Simulation summary

[scalar-relativistic r2SCAN] isolated neutral In–W diatomic system, lowest electronic state found, spin-unrestricted: total spin squared ⟨S²⟩ at an interatomic distance of 0.4 Å = 4.50, total spin squared ⟨S²⟩ at an interatomic distance of 0.45 Å = 0.75, total spin squared ⟨S²⟩ at an interatomic distance of 0.5 Å = 0.76, total spin squared ⟨S²⟩ at an interatomic distance of 0.6 Å = 1.36, total spin squared ⟨S²⟩ at an interatomic distance of 0.7 Å = 0.76, total spin squared ⟨S²⟩ at an interatomic distance of 0.8 Å = 0.77
[rev-vdW-DF2//r2SCAN+rVV10] HfF4(100), reaction Hf* + 4 F* + SiI4(g) → Hf vacancy + HfF3I(g) + SiFI3(g) at a top Hf atom (originally bonded to 6 F), 1.52 nm² cell (remark: r2SCAN+rVV10 missed its lab check on which materials etch): ΔE_rxn per atom removed (overall reaction) = 2.55 eV
[LAK ΔSCF on r2SCAN geometries] amorphous In-Ga-Zn-O (In:Ga:Zn = 3:1:2), O atom (of a hydroxyl; neighbours In at 2.29 Å (which has 6 O), In at 2.32 Å (5 O), In at 2.37 Å (4 O); H at 0.977 Å; 0.98 Å from the defect) at interstitial H (charge -1; as a hydroxyl; nearest metals In at 2.7 Å, In at 2.8 Å, In at 2.8 Å, Ga at 2.9 Å and Zn at 3.3 Å) (remark: a learned potential made the glass; it may ionize in a larger cell; metals trap two of the electrons, and in HSE06 such forms are almost never as stable as charge +1; without the cell's charged background, about 0.2 eV higher per unit of positive charge): oxygen 1s core-level binding energy minus its mean value in the film without defects = 1.63 eV
[r2SCAN on HSE06 geometries] diamond cubic Si (Fd-3m), Al–Ga defect pair (Al_Si–Ga_Si), charge -1, spin 1/2, about C3v symmetry, nucleus: Si with 4 Si at 2.35 to 2.36 Å, 6.09 Å from the atom with the most spin, mean of 3 alike: Voronoi spin population of the atom = 0.026 electrons
[rev-vdW-DF2] α-cristobalite SiO2(101) slab bearing 4.9 single silanols (≡Si-OH) per square nanometer of surface, band of the antisymmetric N-C stretch of CH3 bonded to N (mixed with the rock of CH3 bonded to N; skeletal bend at Si bonded to two C, N and O; one mode per cell) at the reacting site after the step O-H* + SiMe2(NMe2)2 → O-SiMe2(NMe2)* + HNMe2, 1.6 nm² cell (remark: not checked against measurements; the product may have lower forms): IR intensity per cell with the field normal to the surface = 0.2 km/mol
[ωB97M-V//ωB97X-D3(BJ)] gas-phase abstraction from HfI4 by atomic hydrogen to form HfI3 and HI (remark: this method missed its lab check on activation energies; the saddle lies below the separated products; a lower saddle may exist; part of the path wasn't followed, so the barrier may be higher; strong spin-orbit coupling is left out): transition-state enthalpy at 298 K (relative to the separated reactants, doublet path) = 38.6 kJ/mol
[r2SCAN+rVV10] clean (0001) surface of ruthenium, triethylaluminium adsorbed, 1.01 nm² cell: molecular adsorption energy (negative if bound) = -2.96 eV
[RPBE on rescaled rev-vdW-DF2 geometries] Al in place of one Si atom 6.1 Å below the Si-terminated CoSi2(111) surface (remark: the same calculation in rev-vdW-DF2 missed its lab check on pure metals; the thin clean slab is slightly more stable with its upper planes slid): substitution energy E_sub (Al on the Si site, elemental solid reference states) = 0.12 eV
[scalar-relativistic MP2] isolated neutral Y–Pd diatomic system, lowest electronic state found, relative to the separate atoms (remark: not checked against measurements): V(r = 0.9 Å) = 316.3 eV, V(r = 1 Å) = 190.2 eV, V(r = 1.1 Å) = 116.1 eV, V(r = 1.2 Å) = 71.12 eV, V(r = 1.3 Å) = 43.19 eV, V(r = 1.4 Å) = 25.46 eV
[ωB97M-V//r2SCAN+rVV10] amorphous Al2O3 with 7.2 OH per nm², reaction OH* + CF3COOH → O2CCF3* + H2O, 1.11 nm² cell (remark: not checked against measurements; one patch of a glass that a learned potential made; the slab has a lower form): reaction energy with the products still adsorbed, referenced to the separated reactants = -1.41 eV, energy of the separated products relative to the separated reactants = -0.01 eV, energy cost of desorbing the volatile by-product = 1.40 eV
[PBE0-D3(BJ)//ωB97X-D3(BJ)] gas-phase dissociative electron attachment e⁻ + MoMeCl4 → MoCl4⁻ + CH3 (remark: not checked against measurements): thermochemical threshold at 0 K = -1.73 eV
[r2SCAN-D4//PBE0-D3(BJ)] gas-phase reaction CH3C(CH3)O → CH3CO + CH3: reaction enthalpy at 298 K = 326.3 kJ/mol